Simulation summary

Task: estimate the DFT-PBEsol result for MoPt3 in P6_3/mmc.
Answer: E_f -0.26 eV per atom

Q: What does PET-MAD-S 1.6 (machine-learned potential) give for Pb7S2Se4SnTe2 in I4/mmm?
A: The E_f is -0.58 eV per atom.

Q: What does DFT-r2SCAN give for PdZn2Zr3 in P4/mmm?
A: The E_f is -0.40 eV per atom.

Task: estimate the DFT-PBEsol result for MoInO4 in I41md.
Answer: E_f -1.80 eV per atom

Task: estimate the DFT-HSE06 result for PtZn3 in Pmmn (remark: doubtful: it includes the strain energy of another functional's geometry).
Answer: E_f -0.47 eV per atom

Task: estimate the optB88-vdW result for Au2Sn4Sr3 in C2/m.
Answer: E_f -0.63 eV per atom

Q: What does r2SCAN+rVV10 give for Sr2In2O5 in C2/m?
A: The E_f is -2.38 eV per atom.

Task: estimate the vdW-DF3-opt1 result for InGa2Te4 in I-42m (remark: doubtful: it includes the strain energy of another functional's geometry).
Answer: E_f -0.20 eV per atom

Q: What does PET-OMat-S (machine-learned potential) give for Br6Ge2Sc6Si in C2/m (remark: doubtful: it includes the strain energy of another functional's geometry)?
A: The E_f is -1.40 eV per atom.

Q: What does r2SCAN+D3(BJ)-ATM give for Nb2O3 in C2/c (remark: doubtful: it includes the strain energy of another functional's geometry)?
A: The E_f is -2.57 eV per atom.

Q: What does DFT-r2SCAN give for Ta2AuAl in I4/mmm?
A: The E_f is -0.26 eV per atom.

Task: estimate the MS-B86bl result for MnNiSn in F-43m (remark: doubtful: it includes the strain energy of another functional's geometry).
Answer: E_f -0.19 eV per atom

Q: What does DFT-HSE06 give for RbS2Se in P1 (remark: doubtful: it includes the strain energy of another functional's geometry)?
A: The E_f is -0.49 eV per atom.

Task: estimate the DFT-PBEsol result for CeCoGeH in P4/nmm.
Answer: E_f -0.65 eV per atom

Q: What does DFT-r2SCAN give for AsLaORh in P4/nmm?
A: The E_f is -2.17 eV per atom.

Q: What does SevenNet-l3i5 (machine-learned potential) give for LuTeH in P-6m2?
A: The E_f is -1.02 eV per atom.

Task: estimate the r2SCAN+D3(BJ) result for HfSnO4 in P2/c.
Answer: E_f -2.85 eV per atom

Task: estimate the DFT-PBEsol result for Ag2CdS4Sn in Pmn2_1.
Answer: E_f -0.35 eV per atom
In the lab, Ag2CdS4Sn (phase not stated) shows a formation enthalpy of -383.3 kJ/mol (298 K).

Q: What does TM give for LaAuCu2 in Cmcm (remark: doubtful: it includes the strain energy of another functional's geometry)?
A: The E_f is -0.29 eV per atom.

Task: estimate the DFT-HSE06 result for CdHgMg2Te4 in P3m1.
Answer: E_f -0.74 eV per atom

Task: estimate the r2SCAN+rVV10 result for Cl2O6P2Te in P-3.
Answer: E_f -1.70 eV per atom

Q: What does MS2 give for BaKSb in P6_3/mmc (remark: doubtful: it includes the strain energy of another functional's geometry)?
A: The E_f is -0.86 eV per atom.

Task: estimate the TM result for AuIn2SbSn2 in R-3m (remark: doubtful: it includes the strain energy of another functional's geometry).
Answer: E_f -0.05 eV per atom

Task: estimate the DFT-r2SCAN result for Au7CdGa2In in C2 (remark: doubtful: it relaxed to a cell whose proportions differ from the given one's by over 8%).
Answer: E_f -0.15 eV per atom

Q: What does PET-MAD-S 1.6+D3(BJ) (machine-learned potential) give for InAl4As2Sb3 in Cm?
A: The E_f is -0.33 eV per atom.

Q: What does r2SCAN+rVV10 give for Cd2GeSe4 in I-42m (remark: doubtful: it includes the strain energy of another functional's geometry)?
A: The E_f is -0.53 eV per atom.

Q: What does DFT-PBEsol give for AsCuOSr2 in P2_1/m?
A: The E_f is -1.49 eV per atom.

Q: What does SevenNet-0 (machine-learned potential) give for Cu4O4Sc2SeTe3Y2 in I4mm?
A: The E_f is -1.80 eV per atom.

Q: What does r2SCAN+rVV10 give for Ba6PtS5 in C2/m?
A: The E_f is -2.20 eV per atom.

Q: What does SCAN give for IrO8W3 in Immm (remark: doubtful: it includes the strain energy of another functional's geometry)?
A: The E_f is -1.71 eV per atom.

Q: What does r2SCAN-L give for Sc2AuGa3 in P3m1 (remark: doubtful: it includes the strain energy of another functional's geometry)?
A: The E_f is -0.65 eV per atom.

Q: What does PET-OMat-S (machine-learned potential) give for CaNi2Pd2Ga6 in Amm2?
A: The E_f is -0.50 eV per atom.